Computed values

Ta3ZrC4(1 0 1) (No. 139), top layer ZrC, then TaC and, on the other side, top layer TaC, then TaC and TaC
functional: r²SCAN
mean surface energy: 2.51 J/m²
mean tensile surface stress averaged over directions: 2.4 N/m

ordered Hg0.2Cd0.8S(01-120) (No. 160), top layer HgCd4S5, then HgCd4S5
functional: r²SCAN+rVV10
mean surface energy: 0.54 J/m²
mean tensile surface stress averaged over directions: 0.2 N/m